DFT results

DFT-PBEsol run on Ge2Si3C3 (Amm2), neutral antisite Si on the C sublattice (site 2 of 2), 32-atom supercell finished: mean radial displacement of the defect's first coordination shell (positive outward) = 0.263 Å, maximum change in position of a host atom = 0.272 Å
DFT-PBEsol run on MnFeAl2 (Cmcm), neutral antisite Al on the Fe sublattice, 32-atom supercell (remark: doubtful: the result may have an error that comes from the set-up or the analysis) finished: mean radial displacement of the defect's first coordination shell (positive outward) = 0.052 Å
DFT-r2SCAN run on ordered MgHf0.5Ti0.5N2 (P2/m), neutral Mg vacancy (site 1 of 2), 32-atom supercell finished: mean radial displacement of the defect's first coordination shell (positive outward) = 0.098 Å, maximum change in position of a host atom = 0.099 Å
DFT-r2SCAN run on V3Ir (Fm-3m), neutral Ir vacancy, 32-atom supercell finished: mean radial displacement of the defect's first coordination shell (positive outward) = -0.081 Å, maximum change in position of a host atom = 0.081 Å
DFT-PBEsol run on ordered Sn0.25Ge0.5Si0.25O2 (Cmmm), neutral Ge vacancy, 24-atom supercell finished: mean radial displacement of the defect's first coordination shell (positive outward) = 0.102 Å, maximum change in position of a host atom = 0.157 Å
DFT-r2SCAN run on Y8Si5As (I-4), neutral Si vacancy (site 1 of 2), 28-atom supercell finished: mean radial displacement of the defect's first coordination shell (positive outward) = 0.039 Å, maximum change in position of a host atom = 0.137 Å
DFT-r2SCAN run on YbCoIn5 (P4/mmm), neutral In vacancy (11-fold site), 28-atom supercell finished: mean radial displacement of the defect's first coordination shell (positive outward) = -0.139 Å, maximum change in position of a host atom = 1.391 Å
DFT-r2SCAN run on Heusler TiCu2In (Fm-3m), neutral Ti-on-In antisite, 32-atom cell finished: mean radial displacement of the defect's first coordination shell (positive outward) = -0.063 Å, maximum change in position of a host atom = 0.063 Å
DFT-r2SCAN run on Ba2AgZn4Al3 (P-4m2), neutral Ag vacancy, 40-atom supercell finished: mean radial displacement of the defect's first coordination shell (positive outward) = -0.041 Å, maximum change in position of a host atom = 0.066 Å
DFT-r2SCAN run on Cs2K2HgAs2 (R-3m), neutral K vacancy, 28-atom cell finished: mean radial displacement of the defect's first coordination shell (positive outward) = -0.046 Å, maximum change in position of a host atom = 0.307 Å
DFT-r2SCAN run on La4Cu3Bi8 (P-4m2), neutral Cu vacancy (site 2 of 3), 30-atom supercell finished: mean radial displacement of the defect's first coordination shell (positive outward) = -0.061 Å, maximum change in position of a host atom = 0.081 Å
DFT-r2SCAN run on Sc10Ge3Te3 (P-62m), neutral Ge-on-Te antisite, 32-atom cell finished: mean radial displacement of the defect's first coordination shell (positive outward) = -0.066 Å, maximum change in position of a host atom = 0.100 Å
DFT-r2SCAN run on RhPd12Ag3 (P4/mmm), neutral Pd vacancy (site 4 of 5), 32-atom supercell finished: mean radial displacement of the defect's first coordination shell (positive outward) = -0.040 Å, maximum change in position of a host atom = 0.105 Å
DFT-HSE06 run on Al5P4Sb (Cm), neutral P vacancy (site 3 of 4), 50-atom cell finished: mean radial displacement of the defect's first coordination shell (positive outward) = -0.146 Å, maximum change in position of a host atom = 0.593 Å
DFT-r2SCAN run on La3Pd4 (P2_1/m), neutral La vacancy (7-fold site), 28-atom supercell finished: mean radial displacement of the defect's first coordination shell (positive outward) = -0.218 Å, maximum change in position of a host atom = 0.706 Å
DFT-r2SCAN run on CaScSe2 (P4/nmm), neutral Se vacancy (next to 5 Ca and 1 Sc), 32-atom cell finished: mean radial displacement of the defect's first coordination shell (positive outward) = -0.029 Å, maximum change in position of a host atom = 0.073 Å
DFT-r2SCAN run on Mg14CuAl (P-6m2), neutral Mg vacancy (next to 12 Mg), 48-atom supercell finished: mean radial displacement of the defect's first coordination shell (positive outward) = -0.036 Å, maximum change in position of a host atom = 0.142 Å
DFT-r2SCAN run on La2ZnCrO6 (R-3), neutral La vacancy, 40-atom cell finished: mean radial displacement of the defect's first coordination shell (positive outward) = 0.119 Å, maximum change in position of a host atom = 0.154 Å
DFT-r2SCAN run on KCuH2 (C2/m), neutral Cu vacancy, 32-atom supercell finished: mean radial displacement of the defect's first coordination shell (positive outward) = 0.272 Å, maximum change in position of a host atom = 0.413 Å
DFT-r2SCAN run on Mg7Sc (I4/mmm), neutral Sc vacancy, 72-atom supercell finished: mean radial displacement of the defect's first coordination shell (positive outward) = -0.038 Å, maximum change in position of a host atom = 0.048 Å
DFT-r2SCAN run on MnFe4Co (P3m1), neutral antisite Mn on the Co sublattice, 54-atom supercell finished: mean radial displacement of the defect's first coordination shell (positive outward) = -0.009 Å, maximum change in position of a host atom = 0.012 Å
r²SCAN+rVV10 run on PdSnSe3 (C2/m), neutral Sn vacancy, 30-atom supercell finished: mean radial displacement of the defect's first coordination shell (positive outward) = -0.579 Å, maximum change in position of a host atom = 1.176 Å
DFT-r2SCAN run on Cu3NbSe3Te (R3m), neutral Se-on-Te antisite, 32-atom cell finished: mean radial displacement of the defect's first coordination shell (positive outward) = -0.036 Å, maximum change in position of a host atom = 0.049 Å
DFT-HSE06 run on calcium squarate (I4_1/amd), neutral O vacancy, 36-atom supercell finished: mean radial displacement of the defect's first coordination shell (positive outward) = -0.580 Å, maximum change in position of a host atom = 0.971 Å